{"compound": "wurtzite AlN", "system": "V_N-O_N associate, net charge 0 e", "method": "r²SCAN", "remark": "such values missed their lab check", "initial-state N 1s core-level binding-energy shift relative to the perfect crystal, averaged over 2 atoms 4.7 Å from the defect center [eV]": -0.18}